RPBE gives B_i at the Σ5 (310)[001] STGB of CsCl-type RuAl (one solute atom per 0.84 nm²) (remark: not checked against measurements) a solute-induced change in the work of separation per solute atom in the Rice-Wang model, solute staying where cleavage leaves it (negative = embrittling) of 0.09 eV. DFT (PBEsol) gives S substituting for Ni at the Σ9 (221)[1-10] symmetric tilt grain boundary in CsCl-type NiAl (one solute atom per 0.74 nm²) (remark: not checked against measurements; the cut leaves faces that lie above the crystal's plain ones) a solute-induced change in the work of separation per solute atom in the Rice-Wang model, solute staying where cleavage leaves it (negative = embrittling) of -3.13 eV. DFT (PBEsol) gives Si solute atom at the Σ3 (111) symmetric tilt grain boundary about [1-10] in fcc Ir (one solute atom per 0.77 nm²) (remark: only its sign in r2SCAN was checked against measurements) a solute-induced change in the work of separation per solute atom in the Rice-Wang model, solute staying where cleavage leaves it (negative = embrittling) of -0.64 eV. RPBE gives sulfur substituted for copper at the (101)[010] symmetrical tilt grain boundary in theta-CuAl2 (one solute atom per 0.92 nm²) (remark: not checked against measurements; a lower structure of the clean boundary exists) a solute-induced change in the work of separation per solute atom in the Rice-Wang model, solute staying where cleavage leaves it (negative = embrittling) of -1.30 eV. RPBE predicts that Sn at the coincidence interface of Mo(110) with TiN(001) (one solute atom per 0.84 nm², matched at 12:10 surface cells, rotated by 26.2°, TiN strained by -1.9% and -4.1%) (remark: the same calculation in r2SCAN missed its lab check; an idealized interface, with no sites tried inside the TiN; the fracture surfaces are metastable) has a Rice-Wang change in work of separation per solute atom, solute on the Mo fracture surface (negative if embrittling) of -2.05 eV. r2SCAN meta-GGA predicts that bcc Mo Σ5 (210)[001] symmetrical tilt grain boundary with Zr impurity (one solute atom per 0.89 nm²) (remark: only its sign was checked against measurements) has a solute-induced change in the work of separation per solute atom in the Rice-Wang model, solute staying where cleavage leaves it (negative = embrittling) of -0.34 eV and a work of separation with solute minus that without, per area (solute not moved to another surface site after cleavage) of -0.06 J m-2. RPBE predicts that S solute atom at a CSL interface of Cu(111) and Ru(0001) (one solute atom per 0.72 nm², matched at 13:12 surface cells, rotated by 16.1°, Ru strained by -2.7% and -2.7%) (remark: the same calculation in r2SCAN missed its lab check; an idealized interface, with no sites tried inside the Ru; the conductor would break within itself first) has a Rice-Wang change in work of separation per solute atom, solute on the Cu fracture surface (negative if embrittling) of -1.32 eV. DFT (PBEsol) predicts that fcc Cu symmetric tilt Σ5 (210)/[001] GB with Sb solute (one solute atom per 0.86 nm²) (remark: only its sign in r2SCAN was checked against measurements) has a change in ideal work of separation per segregant atom, Rice-Wang thermodynamic model, segregant at its most favourable site on either fracture surface (negative if embrittling) of -1.27 eV. r2SCAN meta-GGA gives fcc Rh symmetric tilt Σ5 (310)/[001] GB with Ag solute (one solute atom per 0.91 nm²) (remark: only its sign was checked against measurements) a change in ideal work of separation per segregant atom, Rice-Wang thermodynamic model, segregant at its most favourable site on either fracture surface (negative if embrittling) of -0.93 eV and a work of separation with solute minus that without, per area (solute at the most stable site of either fracture surface) of -0.16 J m-2. r2SCAN meta-GGA predicts that S substitution for Si at the (114)[1-10] symmetric tilt GB in C11b-type MoSi2 (one solute atom per 0.81 nm²) (remark: not checked against measurements; the host has moments that may be an artifact; the fracture surfaces are metastable) has a solute-induced change in the work of separation per solute atom in the Rice-Wang model, solute staying where cleavage leaves it (negative = embrittling) of -1.49 eV, a work of separation with solute minus that without, per area (solute not moved to another surface site after cleavage) of -0.29 J m-2 and an energy to transfer the solute from a substitutional site in bulk MoSi2 to the free-surface site where cleavage leaves it of -2.83 eV. RPBE predicts that Ta solute atom at a CSL interface of Mo(110) and Ru(0001) (one solute atom per 1.05 nm², matched at 15:16 surface cells, rotated by 24.7°, Ru strained by 3% and 0.9%) (remark: the same calculation in r2SCAN missed its lab check; an idealized interface, with no sites tried inside the Ru) has a Rice-Wang change in work of separation per solute atom, solute on the Mo fracture surface (negative if embrittling) of 0.12 eV. RPBE predicts that S substituting for Ti at the coincidence interface of C54 TiSi2(001) with Ta-terminated WC-type TaN(0001) (one solute atom per 1.38 nm², matched at 7:19 surface cells, rotated by 4.2°, TaN strained by -1.2% and -1.8%, with a the shortest axis and c the longest) (remark: the same calculation in r2SCAN missed its lab check; an idealized interface, with no sites tried inside the TaN; the conductor would break within itself first) has a Rice-Wang change in cleavage work per impurity atom (negative when embrittling), impurity left on the TiSi2 side of the cleaved interface of -2.28 eV. DFT (PBEsol) gives interstitial hydrogen at the coincidence boundary between the (110) face of tetragonal MoSi2 and the Ti-terminated TiN(111) surface (one solute atom per 0.71 nm², matched at 4:9 surface cells, rotated by 0.1°, TiN strained by 0.9% and 0.6%) (remark: the same calculation in r2SCAN missed its lab check; an idealized interface, with no sites tried inside the TiN; the conductor would break within itself first) a Rice-Wang change in cleavage work per impurity atom (negative when embrittling), impurity left on the TiN side of the cleaved interface of -1.14 eV. RPBE predicts that interstitial C at the coincidence interface of tetragonal WSi2(110) with Ta-terminated WC-type TaN(0001) (one solute atom per 0.71 nm², matched at 4:9 surface cells, rotated by 0.2°, TaN strained by 3.1% and 2.3%) (remark: the same calculation in r2SCAN missed its lab check; an idealized interface, with no sites tried inside the TaN; the conductor would break within itself first) has a Rice-Wang change in cleavage work per impurity atom (negative when embrittling), impurity left on the TaN side of the cleaved interface of -1.01 eV. rev-vdW-DF2 gives Ag at the coherent interface of Cu(111) with two sheets of h-BN (one solute atom per 0.66 nm², matched at 1:1 surface cells, rotated by 0°, BN strained by 0.7% and 0.7%) (remark: the same calculation in r2SCAN missed its lab check; an idealized interface, with no sites tried inside the BN) a Rice-Wang change in work of separation per solute atom, solute on the Cu fracture surface (negative if embrittling) of -0.05 eV. r2SCAN meta-GGA predicts that Ti segregated to the coincidence interface between Cu(001) and TiN(001) (one solute atom per 0.83 nm², matched at 13:9 surface cells, rotated by 33.7°, TiN strained by 1.5% and 1.5%) (remark: this method missed its lab check; an idealized interface, with no sites tried inside the TiN) has a Rice-Wang change in cleavage work per impurity atom (negative when embrittling), impurity left on the TiN side of the cleaved interface of 3.24 eV and a ΔW_sep (solute on the TiN fracture surface) of 0.62 J m-2. r2SCAN meta-GGA gives interstitial fluorine at the Σ = 5 (310)[001] symmetrical tilt grain boundary in fluorite-type NiSi2 (one solute atom per 0.92 nm²) (remark: not checked against measurements; the fracture surfaces are metastable; the cut leaves faces that lie above the crystal's plain ones) a solute-induced change in the work of separation per solute atom in the Rice-Wang model, solute staying where cleavage leaves it (negative = embrittling) of -0.81 eV, a work of separation with solute minus that without, per area (solute not moved to another surface site after cleavage) of -0.14 J m-2 and a free-surface segregation energy from an interstitial site in bulk NiSi2 (negative if bound), solute left where the cleavage finds it of -3.21 eV. r2SCAN meta-GGA gives the CoSi2(111)/3C-SiC(111) coincidence interface (Si/Si termination) containing interstitial C (one solute atom per 1.10 nm², matched at 9:13 surface cells, rotated by 13.9°, SiC strained by 1.5% and 1.5%) (remark: this method missed its lab check; an idealized interface, with no sites tried inside the SiC; includes a transfer of charge that parted faces wouldn't have) a Rice-Wang change in cleavage work per impurity atom (negative when embrittling), impurity left on the SiC side of the cleaved interface of 0.33 eV and a ΔW_sep (solute on the SiC fracture surface) of 0.05 J m-2. DFT (PBEsol) predicts that W segregated to the (21-31) twin boundary of hcp Ru (one solute atom per 0.93 nm²) (remark: only its sign in r2SCAN was checked against measurements) has a change in ideal work of separation per segregant atom, Rice-Wang thermodynamic model, segregant at its most favourable site on either fracture surface (negative if embrittling) of -0.09 eV. RPBE predicts that S substituting for Al at the metastable form of the coincidence interface of Al-terminated θ-CuAl2(001) with N-terminated WC-type TaN(0001) (one solute atom per 1.08 nm², matched at 3:15 surface cells, rotated by 15°, TaN strained by 0.1% and -3.7%) (remark: the same calculation in r2SCAN missed its lab check; an idealized interface, with no sites tried inside the TaN; the clean interface may be only metastable; a lower structure may exist; the fracture surfaces are metastable; the conductor would break within itself first) has a Rice-Wang change in cleavage work per impurity atom (negative when embrittling), impurity left on the CuAl2 side of the cleaved interface of -1.59 eV. DFT (PBEsol) gives interstitial F at the Al3Sc(111)/N-terminated TiN(111) coincidence interface (one solute atom per 0.87 nm², matched at 1:4 surface cells, rotated by 0°, TiN strained by -3.4% and -3.4%) (remark: the same calculation in r2SCAN missed its lab check; an idealized interface, with no sites tried inside the TiN; the fracture surfaces are metastable; the conductor would break within itself first) a Rice-Wang change in cleavage work per impurity atom (negative when embrittling), impurity left on the Al3Sc side of the cleaved interface of -1.46 eV. DFT (PBEsol) predicts that N in an interstitial site at the commensurate Al3Sc(111)/TaN(0001) interface, TaN in the WC-type structure with Ta termination (one solute atom per 0.87 nm², matched at 1:4 surface cells, rotated by 0°, TaN strained by -1.6% and -1.6%) (remark: the same calculation in r2SCAN missed its lab check; an idealized interface, with no sites tried inside the TaN; the conductor would break within itself first) has a Rice-Wang change in cleavage work per impurity atom (negative when embrittling), impurity left on the TaN side of the cleaved interface of -1.41 eV. DFT (PBEsol) gives Zr at the coincidence interface of Cu(111) with Ta-terminated WC-type TaN(0001) (one solute atom per 0.66 nm², matched at 4:3 surface cells, rotated by 30°, TaN strained by -0.6% and -0.6%) (remark: the same calculation in r2SCAN missed its lab check; an idealized interface, with no sites tried inside the TaN; the conductor would break within itself first) a Rice-Wang change in cleavage work per impurity atom (negative when embrittling), impurity left on the TaN side of the cleaved interface of 0.20 eV. RPBE gives Cl substituting for Al at the coincidence interface of NiAl(110) with Ru(0001) (one solute atom per 0.93 nm², matched at 8:15 surface cells, rotated by 30°, Ru strained by -0.2% and -2.2%) (remark: the same calculation in r2SCAN missed its lab check; an idealized interface, with no sites tried inside the Ru; the conductor would break within itself first) a Rice-Wang change in work of separation per solute atom, solute on the Ru fracture surface (negative if embrittling) of -3.24 eV. DFT (PBEsol) gives interstitial O at the (111) twin boundary in NiSi with the MnP structure (one solute atom per 1.14 nm²) (remark: not checked against measurements; the cut leaves faces that lie above the crystal's plain ones) a solute-induced change in the work of separation per solute atom in the Rice-Wang model, solute staying where cleavage leaves it (negative = embrittling) of -1.34 eV. RPBE predicts that Ti at the coincidence-site interface formed by Ru(0001) and 3C-SiC(111) with Si termination (one solute atom per 0.76 nm², matched at 4:3 surface cells, rotated by 30°, SiC strained by 1.4% and 1.4%) (remark: the same calculation in r2SCAN missed its lab check; an idealized interface, with no sites tried inside the SiC; a lower, rearranged form on a fracture surface isn't counted) has a Rice-Wang change in work of separation per solute atom, solute on the Ru fracture surface (negative if embrittling) of 0.49 eV. r2SCAN+rVV10 predicts that interstitial H at the coincidence interface of Al-terminated θ-CuAl2(001) with two sheets of graphene (one solute atom per 1.08 nm², matched at 3:20 surface cells, rotated by 15°, graphene strained by 3.5% and -0.4%) (remark: the same calculation in r2SCAN missed its lab check; an idealized interface, with no sites tried inside the graphene) has a change in ideal cleavage energy per impurity atom with the impurity staying on graphene (Rice–Wang, negative if weakening) of 1.52 eV and a change in the work of separation per area (solute on the graphene fracture surface) of 0.23 J/m². DFT (PBEsol) predicts that interstitial H segregated to the NiAl(110)/3C-SiC(111) interface with Si termination of the SiC (one solute atom per 1.16 nm², matched at 10:14 surface cells, rotated by 10.9°, SiC strained by 1.4% and -0.6%) (remark: the same calculation in r2SCAN missed its lab check; an idealized interface, with no sites tried inside the SiC) has a Rice-Wang change in cleavage work per impurity atom (negative when embrittling), impurity left on the NiAl side of the cleaved interface of -0.51 eV. DFT (PBEsol) predicts that nitrogen interstitial at the coincident-site interface joining B20 CoSi(001) to the Ti-terminated TiN(111) face (one solute atom per 1.15 nm², matched at 6:15 surface cells, rotated by 0°, TiN strained by 1.5% and -2.4%) (remark: the same calculation in r2SCAN missed its lab check; an idealized interface, with no sites tried inside the TiN; the interface was relaxed in a higher electronic state; the conductor would break within itself first) has a Rice-Wang change in cleavage work per impurity atom (negative when embrittling), impurity left on the TiN side of the cleaved interface of -1.74 eV. r2SCAN meta-GGA gives S substituting for Si at the coincidence interface of Si-terminated CoSi2(111) with N-terminated wurtzite AlN(000-1) (one solute atom per 1.10 nm², matched at 9:13 surface cells, rotated by 13.9°, AlN strained by 0.7% and 0.7%) (remark: this method missed its lab check; an idealized interface, with no sites tried inside the AlN; the conductor would break within itself first) a Rice-Wang change in cleavage work per impurity atom (negative when embrittling), impurity left on the CoSi2 side of the cleaved interface of -1.33 eV and a ΔW_sep (solute on the CoSi2 fracture surface) of -0.19 J m-2. DFT (PBEsol) predicts that interfacial Al in the Mo(110)/Si3N4(0001) coincidence interface (beta polymorph of Si3N4) (one solute atom per 1.05 nm², matched at 15:2 surface cells, rotated by 19.5°, Si3N4 strained by 3.6% and 1.5%) (remark: the same calculation in r2SCAN missed its lab check; an idealized interface, with no sites tried inside the Si3N4; the fracture surfaces are metastable) has a Rice-Wang change in work of separation per solute atom, solute on the Mo fracture surface (negative if embrittling) of -0.54 eV. r2SCAN meta-GGA predicts that Zn at the Rh(111)/TiN(111) coincidence interface with Ti-terminated TiN (one solute atom per 1.00 nm², matched at 16:13 surface cells, rotated by 13.9°, TiN strained by -0.4% and -0.4%) (remark: this method missed its lab check; an idealized interface, with no sites tried inside the TiN; the conductor would break within itself first) has a Rice-Wang change in work of separation per solute atom, solute on the Rh fracture surface (negative if embrittling) of -0.45 eV and a change in work of separation per unit area (solute on the Rh fracture surface) of -0.07 J m-2.